Compound  Case  Functional  Remark  Average Bader charge on the bonded O neighbours prior to recoil [e]
reconstructed OH-terminated amorphous Al₂O₃ surface after OH-to-F exchange at 3.6 nm⁻²  recoil ejection of AlF from the surface, outward normal recoil on the AlF moiety as a whole, bridging ligands shared with neighbours included, surface coordination 4 Al-O/1 F-Al, Al 2.39 Å down from the highest atom, 1.11 nm² surface cell, 0 K  r2SCAN  a learned potential made the glass  -1.65